DFT results

We ran r²SCAN+rVV10 on TeSe2 in C2, monoclinic and found that its LTC in the direction of easiest heat flow at 300 K from the phonon Boltzmann equation at the r2SCAN level is 3.66 W m-1 K-1 and its fraction of lattice thermal conductivity κ_L retained in 50 nm grains at 300 K in r2SCAN with van der Waals interactions is 68 %.